Computed values

Within PBEsol, CoPd2Te2 [C2] is found to have a volumetric mass density of 9.08 g cm⁻³, a decomposition energy (negative if stable) of 125 meV atom⁻¹ and a DOS at EF of 0.74 per eV per atom.
Within r2SCAN, CoSc2VN4 [Cmcm] is found to have a calculated electronic band gap of 0.00 eV.